Relaxed structures from a DFT study of Ti on Si's site at the C core of the 90° Shockley partial in SiC (F-43m)

They can include metastable forms and reference structures, such as a clean host or a free molecule. Learned potentials proposed many of the starting structures, and made any amorphous part.

The defect in the dipole's cell (C288Si287Ti), relaxed in r2SCAN:
576
Lattice="15.0888 -15.1411 0.0158 16.9147 15.1411 -0.0209 0 0 12.3218" pbc="T T T"
Si 17.458 -12.285 0.011
C 12.053 -10.414 0.01
Si 13.835 -9.778 0.009
C 8.442 -7.88 0.017
C 13.821 -7.883 0.007
Si 15.605 -7.254 0.006
C 15.636 -5.364 0.008
C 20.926 -5.379 0.008
Si 6.601 -4.694 0.011
Si 17.42 -4.733 0.008
C 22.753 -2.899 0.026
C 27.849 -2.917 0.009
C 6.524 -2.803 0.006
C 17.533 -2.844 0.002
Si 2.875 -2.195 0.011
Si 14.032 -2.197 0.002
C 2.615 -0.308 0.032
C 14.293 -0.314 0.002
Si 0.81 0.322 0.004
Si 6.05 0.361 0.017
C 16.278 2.212 -0.003
C 27.268 2.159 0.006
Si 18.08 2.844 -0.006
Si 29.043 2.83 -0.006
Si 12.825 2.897 -0.001
C 18.154 4.735 0
C 23.549 4.685 0.029
C 12.869 4.763 0.005
Si 25.351 5.333 0.005
Si 9.349 5.375 -0.007
Si 14.631 5.377 0.002
Si 19.95 5.357 0.004
C 9.35 7.223 0.01
C 14.639 7.255 0.006
C 19.967 7.255 0.002
Si 11.111 7.848 0.025
Si 16.402 7.888 0
Si 21.756 7.889 0.007
C 16.367 9.775 -0.004
C 21.732 9.791 -0.004
Si 12.842 10.354 0.013
Si 18.13 10.41 -0.007
C 18.032 12.299 -0.015
Si 14.473 12.908 -0.017
Si 22.704 -4.787 0.052
Si 10.914 0.499 0.137
Si 23.544 2.759 0.066
C 11.107 9.712 0.062
Si 24.524 -2.323 0.172
C 25.058 -0.499 0.609
Si 8.814 0.503 1.165
C 26.592 -0.494 1.317
C 9.409 -2.732 1.448
C 13.052 -12.935 1.547
C 14.737 -10.406 1.548
C 20.031 -10.366 1.53
Si 16.505 -9.771 1.547
C 11.128 -7.886 1.547
C 16.49 -7.884 1.545
C 21.778 -7.882 1.537
Si 12.928 -7.253 1.548
Si 18.26 -7.25 1.544
C 12.962 -5.352 1.548
C 18.288 -5.368 1.544
C 7.549 -5.296 1.547
Si 20.063 -4.752 1.547
Si 9.366 -4.66 1.508
Si 14.766 -4.729 1.547
C 20.147 -2.867 1.539
C 14.876 -2.836 1.548
Si 11.337 -2.152 1.526
Si 16.692 -2.202 1.539
C 22.171 -0.378 1.489
C 16.934 -0.316 1.526
Si 18.759 0.314 1.498
Si 30.174 0.312 1.512
C 3.26 2.229 1.533
C 13.648 2.219 1.54
C 18.96 2.202 1.528
C 8.449 2.317 1.466
Si 15.426 2.85 1.54
Si 20.794 2.809 1.533
Si 4.982 2.904 1.516
Si 10.202 2.94 1.526
C 15.497 4.737 1.542
C 20.846 4.713 1.543
C 26.243 4.668 1.539
C 10.224 4.787 1.542
Si 6.698 5.402 1.507
Si 11.992 5.377 1.546
Si 17.276 5.369 1.54
C 17.292 7.26 1.541
C 22.667 7.254 1.549
Si 13.753 7.871 1.549
Si 19.072 7.893 1.54
C 19.043 9.788 1.536
Si 15.47 10.395 1.539
Si 20.822 10.432 1.535
C 15.373 12.281 1.525
Si 17.111 12.931 1.524
C 16.888 14.822 1.519
Si 14.814 -12.295 1.55
Si 11.13 -9.803 1.552
Si 23.55 -7.297 1.555
Si 7.544 -7.229 1.559
C 23.546 -5.448 1.579
Si 25.297 -4.841 1.631
C 3.825 -2.812 1.555
Si 21.922 -2.268 1.554
Si 26.967 -2.33 1.556
Si 5.61 -2.143 1.568
C 5.336 -0.257 1.613
C 11.757 -0.301 1.588
Si 3.48 0.344 1.564
Si 13.5 0.328 1.558
Si 26.269 2.728 1.552
Si 22.654 5.331 1.567
C 11.995 7.239 1.56
C 13.726 9.748 1.553
C 25.265 -2.996 1.716
C 24.383 2.109 1.657
Si 23.92 0.234 1.87
C 9.092 -0.278 2.893
Si 8.601 -2.104 3.021
C 29.279 -0.336 3.011
Si 21.339 0.273 3.017
Si 27.402 0.265 2.964
Si 7.579 2.946 3.014
C 7.581 4.801 3.042
C 15.715 -12.926 3.089
Si 17.464 -12.286 3.092
C 12.05 -10.422 3.089
C 17.395 -10.401 3.087
Si 13.833 -9.782 3.087
Si 19.15 -9.76 3.081
C 8.441 -7.883 3.096
C 13.822 -7.887 3.086
C 19.131 -7.887 3.082
Si 15.606 -7.256 3.085
Si 20.896 -7.273 3.08
Si 10.235 -7.23 3.084
C 15.642 -5.365 3.083
C 20.901 -5.415 3.084
C 10.254 -5.302 3.071
Si 22.669 -4.845 3.093
Si 12.077 -4.704 3.086
Si 17.427 -4.734 3.082
Si 6.652 -4.636 3.093
C 22.674 -3.017 3.087
C 27.851 -2.904 3.103
C 12.162 -2.806 3.096
C 17.532 -2.846 3.079
C 6.646 -2.668 3.091
Si 2.868 -2.197 3.089
Si 14.021 -2.19 3.09
Si 19.322 -2.221 3.075
C 2.624 -0.306 3.087
C 14.295 -0.307 3.111
C 19.545 -0.332 3.055
Si 0.823 0.324 3.071
Si 10.865 0.343 3.091
Si 16.103 0.325 3.085
C 11.017 2.231 3.06
C 16.285 2.213 3.077
C 21.657 2.16 3.095
C 27.243 2.164 3.065
C 5.822 2.352 3.068
Si 18.086 2.843 3.072
Si 29.032 2.82 3.061
Si 12.791 2.852 3.076
C 12.85 4.732 3.084
C 18.159 4.737 3.078
C 23.545 4.683 3.129
Si 25.351 5.329 3.086
Si 9.346 5.394 3.074
Si 14.621 5.361 3.082
Si 19.956 5.361 3.082
C 9.344 7.247 3.083
C 14.634 7.243 3.086
C 19.977 7.267 3.08
Si 11.112 7.844 3.103
Si 16.4 7.883 3.081
Si 21.772 7.907 3.085
C 11.098 9.696 3.131
C 16.367 9.77 3.077
C 21.763 9.831 3.075
Si 12.834 10.356 3.095
Si 18.128 10.408 3.074
C 18.028 12.297 3.065
Si 14.467 12.917 3.056
Si 6.014 0.501 3.215
Si 23.532 2.759 3.185
Si 24.356 -2.349 3.268
C 23.843 -0.513 3.732
Si 8.106 0.509 4.25
C 22.303 -0.497 4.402
C 26.733 -0.381 4.548
C 8.439 2.319 4.549
C 13.038 -12.938 4.622
Si 14.808 -12.3 4.628
C 14.734 -10.409 4.628
C 20.03 -10.363 4.63
Si 11.148 -9.781 4.629
Si 16.503 -9.774 4.627
C 11.138 -7.873 4.623
C 16.487 -7.887 4.625
C 21.779 -7.88 4.62
Si 18.257 -7.254 4.622
Si 23.55 -7.286 4.634
Si 7.543 -7.231 4.637
Si 12.933 -7.248 4.624
C 12.967 -5.352 4.62
C 18.282 -5.375 4.622
C 23.546 -5.429 4.629
C 7.549 -5.3 4.633
Si 20.056 -4.765 4.619
Si 9.363 -4.663 4.623
Si 14.769 -4.729 4.622
C 20.132 -2.89 4.618
C 3.808 -2.831 4.623
C 14.882 -2.84 4.622
C 9.402 -2.735 4.619
Si 21.903 -2.324 4.606
Si 26.961 -2.274 4.632
Si 16.694 -2.203 4.619
Si 5.575 -2.144 4.628
C 16.937 -0.317 4.619
Si 3.418 0.336 4.646
Si 13.436 0.339 4.647
Si 18.74 0.318 4.601
Si 30.153 0.31 4.571
C 3.253 2.229 4.622
C 13.637 2.22 4.621
C 18.948 2.208 4.616
Si 15.423 2.847 4.617
Si 20.774 2.824 4.619
Si 26.338 2.808 4.637
Si 4.978 2.91 4.62
Si 10.196 2.895 4.597
C 15.495 4.734 4.622
C 20.839 4.724 4.626
C 26.278 4.712 4.622
C 10.22 4.759 4.606
Si 22.647 5.343 4.649
Si 6.7 5.4 4.593
Si 11.987 5.366 4.625
Si 17.275 5.366 4.619
C 11.993 7.232 4.637
C 17.291 7.256 4.621
C 22.664 7.261 4.63
Si 13.752 7.866 4.627
Si 19.071 7.888 4.62
C 13.726 9.74 4.625
C 19.039 9.781 4.614
Si 15.469 10.396 4.615
Si 20.816 10.423 4.614
C 15.372 12.286 4.602
Si 17.112 12.932 4.602
C 16.889 14.825 4.584
Si 25.305 -4.829 4.682
C 25.279 -2.976 4.74
Si 11.294 -2.155 4.651
C 5.163 -0.282 4.682
C 11.575 -0.271 4.695
C 24.557 2.143 4.741
Si 24.988 0.259 4.954
C 7.825 -0.284 5.96
Si 21.51 0.268 6.043
Si 19.329 -2.217 6.147
Si 8.319 -2.138 6.093
C 19.631 -0.334 6.099
C 29.361 -0.339 6.126
Si 27.567 0.264 6.081
C 21.688 2.164 6.135
C 5.874 2.256 6.144
Si 7.588 2.932 6.101
C 7.58 4.788 6.127
Si 9.348 5.376 6.143
C 9.349 7.225 6.147
C 18.032 12.299 6.146
Si 14.473 12.908 6.143
C 15.708 -12.926 6.17
Si 17.458 -12.285 6.172
C 12.053 -10.414 6.171
C 17.394 -10.397 6.168
Si 13.835 -9.778 6.17
Si 19.147 -9.742 6.162
C 8.442 -7.88 6.177
C 13.821 -7.883 6.167
C 19.136 -7.868 6.163
Si 15.604 -7.254 6.165
Si 20.906 -7.253 6.16
Si 10.24 -7.24 6.164
C 15.635 -5.364 6.162
C 20.924 -5.379 6.162
C 10.27 -5.328 6.151
Si 22.701 -4.784 6.157
Si 6.601 -4.694 6.172
Si 12.088 -4.715 6.162
Si 17.42 -4.733 6.157
C 22.751 -2.896 6.175
C 27.849 -2.917 6.167
C 6.524 -2.803 6.167
C 12.194 -2.824 6.161
C 17.532 -2.843 6.158
Si 2.875 -2.195 6.172
Si 14.032 -2.198 6.163
C 2.615 -0.308 6.193
C 14.294 -0.314 6.164
Si 0.81 0.322 6.165
Si 16.093 0.323 6.152
Si 6.05 0.361 6.177
C 16.278 2.212 6.159
C 27.267 2.158 6.166
C 11.072 2.344 6.154
Si 18.08 2.844 6.155
Si 23.543 2.759 6.225
Si 29.043 2.83 6.154
Si 12.825 2.897 6.161
C 18.154 4.735 6.162
C 23.549 4.685 6.189
C 12.869 4.763 6.167
Si 25.351 5.333 6.165
Si 14.631 5.377 6.164
Si 19.95 5.357 6.166
C 14.639 7.255 6.167
C 19.967 7.255 6.163
Si 11.11 7.848 6.177
Si 16.402 7.888 6.161
Si 21.756 7.889 6.168
C 11.103 9.712 6.198
C 16.367 9.775 6.157
C 21.732 9.791 6.157
Si 12.84 10.354 6.162
Si 18.13 10.41 6.154
Si 24.523 -2.324 6.33
Si 10.914 0.499 6.299
C 25.056 -0.5 6.768
Si 8.814 0.504 7.326
C 26.591 -0.494 7.477
C 23.599 -5.477 7.61
C 9.409 -2.732 7.609
C 22.168 -0.369 7.642
C 8.449 2.318 7.626
C 13.051 -12.935 7.707
Si 14.813 -12.296 7.711
C 14.736 -10.407 7.709
C 20.03 -10.368 7.691
Si 11.13 -9.803 7.713
Si 16.504 -9.772 7.708
C 11.129 -7.886 7.707
C 16.487 -7.886 7.705
C 21.776 -7.882 7.697
Si 12.928 -7.254 7.708
Si 18.256 -7.251 7.702
Si 23.554 -7.309 7.695
Si 7.545 -7.229 7.72
C 12.963 -5.353 7.708
C 18.272 -5.368 7.693
C 7.55 -5.296 7.708
Si 9.367 -4.66 7.669
Si 14.768 -4.73 7.706
Si 20.045 -4.748 7.692
C 20.14 -2.864 7.693
C 3.825 -2.812 7.716
C 14.877 -2.837 7.708
Si 21.913 -2.259 7.695
Si 26.969 -2.329 7.714
Si 11.338 -2.152 7.687
Si 16.694 -2.204 7.699
Si 5.61 -2.143 7.729
C 16.936 -0.318 7.687
Si 3.48 0.343 7.724
Si 13.5 0.328 7.719
Si 18.761 0.312 7.658
Si 30.173 0.312 7.672
C 3.26 2.228 7.694
C 13.648 2.219 7.702
C 18.961 2.201 7.689
Si 26.268 2.728 7.713
Si 15.426 2.85 7.701
Si 20.795 2.807 7.694
Si 4.982 2.903 7.677
Si 10.201 2.944 7.686
C 15.496 4.737 7.704
C 20.846 4.712 7.704
C 26.243 4.668 7.7
C 10.221 4.793 7.699
Si 22.654 5.331 7.728
Si 6.697 5.4 7.667
Si 11.99 5.38 7.706
Si 17.276 5.369 7.702
C 11.99 7.243 7.718
C 17.292 7.26 7.702
C 22.667 7.254 7.71
Si 13.75 7.873 7.708
Si 19.072 7.892 7.702
C 13.718 9.749 7.71
C 19.042 9.788 7.697
Si 15.466 10.395 7.698
Si 20.822 10.432 7.696
C 15.372 12.281 7.685
Si 17.11 12.931 7.684
C 16.887 14.822 7.679
Si 25.313 -4.839 7.772
C 5.336 -0.257 7.774
C 11.757 -0.301 7.75
C 24.383 2.11 7.817
C 25.267 -2.996 7.874
Si 23.918 0.236 8.029
C 9.092 -0.277 9.054
Si 27.402 0.265 9.125
C 15.713 -12.928 9.25
C 12.049 -10.422 9.25
C 17.391 -10.407 9.248
Si 13.833 -9.782 9.248
Si 19.144 -9.768 9.241
C 13.821 -7.888 9.247
C 19.12 -7.9 9.243
Si 15.605 -7.257 9.246
Si 20.881 -7.285 9.24
Si 10.236 -7.23 9.245
C 15.64 -5.367 9.245
C 20.789 -5.44 9.242
C 10.255 -5.302 9.232
Si 12.079 -4.704 9.247
Si 17.425 -4.736 9.243
C 22.66 -2.946 9.234
C 17.533 -2.848 9.24
Si 2.867 -2.197 9.25
Si 19.323 -2.222 9.236
Si 8.601 -2.104 9.182
C 2.623 -0.307 9.248
C 19.547 -0.334 9.216
C 29.279 -0.336 9.172
Si 0.822 0.322 9.231
Si 16.104 0.324 9.246
Si 21.341 0.271 9.179
C 11.016 2.235 9.22
C 16.286 2.212 9.239
C 27.242 2.164 9.226
C 5.822 2.351 9.229
Si 18.087 2.842 9.234
Si 29.032 2.819 9.221
Si 7.578 2.946 9.175
Si 12.79 2.854 9.237
C 12.847 4.734 9.245
C 18.16 4.736 9.239
C 7.58 4.801 9.203
Si 25.352 5.33 9.247
Si 9.344 5.397 9.234
Si 14.619 5.363 9.243
Si 19.957 5.36 9.243
C 14.631 7.244 9.246
C 9.339 7.254 9.243
C 19.978 7.266 9.241
Si 16.398 7.883 9.242
Si 21.772 7.907 9.246
C 16.363 9.77 9.238
C 21.763 9.83 9.236
Si 18.126 10.407 9.235
C 18.026 12.296 9.226
Si 14.467 12.917 9.217
Si 17.462 -12.289 9.253
C 8.442 -7.883 9.257
Ti 22.684 -4.887 9.263
Si 6.652 -4.636 9.254
C 27.85 -2.903 9.264
C 12.164 -2.806 9.257
C 6.646 -2.668 9.252
Si 14.023 -2.191 9.251
C 14.297 -0.308 9.272
Si 10.865 0.345 9.252
C 21.658 2.159 9.257
Si 23.533 2.759 9.347
C 23.546 4.683 9.29
Si 11.109 7.847 9.264
C 11.094 9.7 9.292
Si 12.832 10.358 9.256
Si 24.364 -2.344 9.427
Si 6.014 0.501 9.376
C 23.846 -0.505 9.897
Si 8.106 0.51 10.411
C 22.306 -0.492 10.572
C 26.735 -0.379 10.71
Si 30.153 0.31 10.732
C 8.438 2.32 10.71
C 16.889 14.824 10.745
C 13.037 -12.938 10.784
Si 14.807 -12.301 10.789
C 14.732 -10.41 10.79
C 20.029 -10.364 10.791
Si 11.149 -9.78 10.79
Si 16.501 -9.776 10.788
C 11.139 -7.873 10.784
C 16.484 -7.889 10.787
C 21.779 -7.879 10.782
Si 18.253 -7.256 10.785
Si 23.558 -7.3 10.817
Si 7.543 -7.231 10.798
Si 12.933 -7.248 10.786
C 12.969 -5.352 10.783
C 18.267 -5.375 10.795
C 7.549 -5.3 10.793
Si 20.039 -4.764 10.794
Si 9.364 -4.663 10.784
Si 14.771 -4.73 10.785
C 20.128 -2.89 10.784
C 3.807 -2.831 10.784
C 14.884 -2.841 10.784
C 9.402 -2.734 10.78
Si 21.898 -2.321 10.781
Si 26.963 -2.271 10.795
Si 11.295 -2.154 10.811
Si 16.696 -2.204 10.781
Si 5.575 -2.144 10.789
C 5.163 -0.282 10.843
C 16.939 -0.319 10.781
Si 3.418 0.335 10.807
Si 13.436 0.339 10.808
Si 18.742 0.316 10.763
C 3.253 2.229 10.783
C 13.637 2.221 10.781
C 18.949 2.206 10.777
Si 15.423 2.847 10.777
Si 20.775 2.822 10.782
Si 26.339 2.809 10.799
Si 4.978 2.909 10.781
Si 10.195 2.899 10.758
C 15.494 4.735 10.782
C 20.84 4.722 10.788
C 26.279 4.713 10.783
C 10.217 4.764 10.77
Si 22.647 5.343 10.81
Si 6.699 5.399 10.755
Si 11.985 5.369 10.787
Si 17.275 5.366 10.78
C 11.989 7.235 10.8
C 17.291 7.256 10.781
C 22.664 7.261 10.791
Si 13.75 7.867 10.788
Si 19.071 7.887 10.781
C 13.721 9.741 10.79
C 19.038 9.781 10.774
Si 15.466 10.396 10.777
Si 20.816 10.423 10.775
C 15.371 12.286 10.763
Si 17.111 12.932 10.763
C 23.609 -5.465 10.924
Si 25.326 -4.829 10.867
C 25.28 -2.975 10.904
C 11.575 -0.27 10.855
C 24.558 2.145 10.904
Si 24.991 0.263 11.119
C 7.825 -0.284 12.121
Si 21.512 0.266 12.212
Si 27.569 0.264 12.244
C 15.708 -12.926 12.331
C 17.394 -10.397 12.329
Si 19.147 -9.742 12.324
C 19.136 -7.869 12.324
Si 20.906 -7.253 12.323
Si 10.24 -7.239 12.325
C 10.27 -5.328 12.312
Si 12.088 -4.715 12.323
C 12.194 -2.824 12.321
Si 19.331 -2.217 12.316
Si 8.319 -2.138 12.254
C 19.633 -0.335 12.264
C 29.362 -0.339 12.288
Si 16.092 0.323 12.312
C 21.689 2.163 12.3
C 5.874 2.256 12.305
C 11.072 2.343 12.314
Si 7.588 2.932 12.263
C 7.58 4.788 12.289
